DFT results

formula & space group & system & theory & remark & result \\
\hline
Ta2MoPd & Fm-3m & - & DFT (PBEsol) & - & cell volume per atom 16.3 Å³/atom \\
Rb$_{2}$Li$_{2}$ZrTe$_{4}$ & #21 & - & DFT (r2SCAN) & - & m$_{e}$* 1.09 mₑ \\
HfAg$_{2}$ & #191 & - & TM & - & DOS near E$_{F}$ (about ±0.2 eV) 0.599 states/eV per atom; ⟨v$_{F}$⟩ 5.278 10⁵ m/s \\
Mn$_{2}$FeGe & #123 & - & DFT (PBEsol) & - & bulk elastic modulus 210 GPa \\
Rh$_{2}$Au$_{3}$ & #139 & - & r2SCAN+rVV10 & - & total magnetic moment per atom 0.39 μB/atom \\
AlBN2 & Pmn21 & at 16 GPa & DD-RSH-CAM & - & calculated band gap 6.52 eV \\
HfTaB4 & Immm & - & rev-vdW-DF2 & - & ΔH$_{f}$ -0.92 eV per atom \\
Ba$_{2}$CuZn & #160 & - & rev-vdW-DF2 & - & DOS near E$_{F}$ (about ±0.2 eV) 0.852 states/eV per atom; ⟨v$_{F}$⟩ 3.869 10⁵ m/s \\
CoNiHg$_{2}$ & #123 & - & DFT (r2SCAN) & not the ground state & total magnetic moment per atom 0.44 μB/atom \\
Zn4SeTe3 & R-3m & - & SevenNet-0 (machine-learned potential) & - & wavenumber of the lowest-lying optical phonon at the Brillouin zone centre (negative if imaginary) -60.70 cm-1 \\
Li$_{2}$InBiTe$_{4}$ & #10 & - & PET-OMAD-S (machine-learned potential) & - & ΔH$_{f}$ -0.52 eV per atom \\
Ir3Si & I4/mcm & - & DFT (r2SCAN) & - & cell volume per atom 13.7 Å³/atom \\